Simulation summary

At the HSEsol level, L12 Pt3Ni [#221] shows a density of states within about 0.4 eV of the Fermi level of 0.800 states/eV per atom, a spin polarisation near the Fermi level of -39.68 % and a largest spin moment on one atom of 1.262 μB.
At the r2SCAN level, Co2AlSi3 [Pn-3m] shows a density of states within about 0.4 eV of the Fermi level of 0.481 states/eV per atom, a shear modulus (Hill average) of 72.99 GPa, a Young's modulus (Hill average) of 192.6 GPa, a highest zone-centre vibration of the computed cell of 393.8 cm⁻¹, an energy of mixing from CoSi2 and CoAl2 in the Fm-3m structure of -25.39 meV/atom and a Poisson's ratio (Hill average) of 0.319.
At the r2SCAN level, SrCaNi2Ag2Si4 [#21] shows a density of states within about 0.4 eV of the Fermi level of 0.512 states/eV per atom, a highest zone-centre vibration of the computed cell of 358.4 cm⁻¹ and an energy of mixing from CaNiAgSi2 and SrNiAgSi2 in the I-4m2 structure of 4.661 meV/atom.
At the optB86b-vdW level, SrMg3Ga [#63] shows a density of states within about 0.4 eV of the Fermi level of 0.570 states/eV per atom.
According to LDA (VWN), Pd6CuAu2Zn3 [#65] (at 10 gigapascals) has a density of states within about 0.4 eV of the Fermi level of 0.284 states/eV per atom.
At the LDA level, Rh6CuNiAl4 [#139] shows a density of states within about 0.4 eV of the Fermi level of 0.759 states/eV per atom, a spin polarisation near the Fermi level of -27.74 % and a largest spin moment on one atom of 0.818 μB.
At the HSE06+D3(BJ) level, PdTaNbS4Se2 [#8] shows a density of states within about 0.4 eV of the Fermi level of 0.118 states/eV per atom and an energy of mixing from PdTa2S4Se2 and PdNb2S4Se2 in the C2/m structure of 0.247 meV/atom.
At the PBEsol level, Sc2NiAl8 [#123] shows a density of states within about 0.4 eV of the Fermi level of 0.320 states/eV per atom, a shear modulus (Hill average) of 74.15 GPa, a Young's modulus (Hill average) of 178.0 GPa, an elastic constant C11 of 206.6 GPa, an elastic constant C12 of 37.78 GPa and an elastic constant C13 of 49.44 GPa.
At the r2SCAN level, CuGe2As3 [#9] (same cell size and shape as CuSn2As3) shows a density of states within about 0.4 eV of the Fermi level of 0.144 states/eV per atom.
At the PBEsol level, In2Al2N3As [#6] shows a density of states within about 0.4 eV of the Fermi level of 0.142 states/eV per atom.
According to PBEsol, SrCd2InSn [Fmm2] has a density of states within about 0.4 eV of the Fermi level of 0.253 states/eV per atom and a highest zone-centre vibration of the computed cell of 186.0 cm⁻¹.
According to r2SCAN, Lu4Pt4AlGa [#12] has a density of states within about 0.4 eV of the Fermi level of 0.559 states/eV per atom, a highest zone-centre vibration of the computed cell of 352.5 cm⁻¹ and an energy of mixing from Lu2Pt2Al and Lu2Pt2Ga in the Immm structure of -2.064 meV/atom.
According to vdW-DF-cx, Ta3P5 [#63] has a density of states within about 0.4 eV of the Fermi level of 0.539 states/eV per atom.
At the HSE06 level, Ba5CaGa2O2 [I4/mmm] shows a density of states within about 0.4 eV of the Fermi level of 0.511 states/eV per atom, a shear modulus (Hill average) of 21.39 GPa, a Young's modulus (Hill average) of 53.18 GPa, a highest zone-centre vibration of the computed cell of 371.7 cm⁻¹, a Poisson's ratio (Hill average) of 0.243 and a longitudinal speed of sound in a polycrystal of 3.598 km/s.
At the HSE06 level, La4Pd3O8 [I4/mmm] (-0.8% biaxial strain in the (001) plane) shows a density of states within about 0.4 eV of the Fermi level of 0.135 states/eV per atom, an energy relative to the unstrained cell of 2.545 meV/atom and a mean in-plane stress, positive in tension of -3.470 GPa.
According to WC, VNbWC3 [#107] has a density of states within about 0.4 eV of the Fermi level of 0.513 states/eV per atom.
At the PBEsol level, Ta5Ge [#10] shows a density of states within about 0.4 eV of the Fermi level of 0.803 states/eV per atom.
At the PBEsol level, In3SbS2 [#69] shows a density of states within about 0.4 eV of the Fermi level of 0.312 states/eV per atom and a highest zone-centre vibration of the computed cell of 246.4 cm⁻¹.
According to r2SCAN, MgHf4Zn [P4/mmm] has a density of states within about 0.4 eV of the Fermi level of 0.641 states/eV per atom and a highest zone-centre vibration of the computed cell of 246.2 cm⁻¹.
According to PBEsol, TaCo2 [P-1] has a density of states within about 0.4 eV of the Fermi level of 0.878 states/eV per atom, a spin polarisation near the Fermi level of -6.18 %, a highest zone-centre vibration of the computed cell of 261.8 cm⁻¹ and a largest spin moment on one atom of 0.269 μB.
According to HSE06, Ti2CoGa3 [#123] has a density of states within about 0.4 eV of the Fermi level of 0.452 states/eV per atom, a spin polarisation near the Fermi level of -4.17 % and a largest spin moment on one atom of 1.398 μB.
At the PBEsol level, In2AlGaSe4 [#121] shows a density of states within about 0.4 eV of the Fermi level of 0.124 states/eV per atom, a shear modulus (Hill average) of 23.18 GPa, a Young's modulus (Hill average) of 56.76 GPa, a highest zone-centre vibration of the computed cell of 382.0 cm⁻¹, an energy of mixing from InGaSe2 and InAlSe2 in the I4/mcm structure of 0.830 meV/atom and a Poisson's ratio (Hill average) of 0.224.
At the r²SCAN+SOC level, W2Ti2S7Se [#156] ((0001) biaxial strain, ε = +1.5%) shows a density of states within about 0.4 eV of the Fermi level of 0.280 states/eV per atom.
At the r2SCAN level, BaCaSnBi [Pmmm] shows a density of states within about 0.4 eV of the Fermi level of 0.470 states/eV per atom and a highest zone-centre vibration of the computed cell of 143.7 cm⁻¹.
At the LDA level, LaC2 [#69] shows a density of states within about 0.4 eV of the Fermi level of 0.350 states/eV per atom.
According to optB86b-vdW, WVC2 [#174] has a density of states within about 0.4 eV of the Fermi level of 0.414 states/eV per atom.
At the LDA level, ordered WS0.5Se1.5 [#164] shows a density of states within about 0.4 eV of the Fermi level of 0.421 states/eV per atom.
According to PBEsol, NdPt2 [Fd-3m] has a density of states within about 0.4 eV of the Fermi level of 2.375 states/eV per atom, a spin polarisation near the Fermi level of 77.54 % and a largest spin moment on one atom of 3.089 μB.
At the LDA level, FeIr4 [#87] (remark: not the ground state) shows a density of states within about 0.4 eV of the Fermi level of 1.118 states/eV per atom, a spin polarisation near the Fermi level of 1.02 % and a largest spin moment on one atom of 2.190 μB.
According to rSCAN, NiAu4 [#87] (remark: doubtful: the average over energy may be far from the value at the Fermi level itself, and can even change the other way) has a density of states within about 0.4 eV of the Fermi level of 0.702 states/eV per atom.
At the HSE06 level, Ta5V [P2/m] shows a density of states within about 0.4 eV of the Fermi level of 1.061 states/eV per atom.
At the OFR2 level, CuBrCl [#10] shows a density of states within about 0.4 eV of the Fermi level of 0.467 states/eV per atom, a spin polarisation near the Fermi level of -28.38 % and a largest spin moment on one atom of 0.500 μB.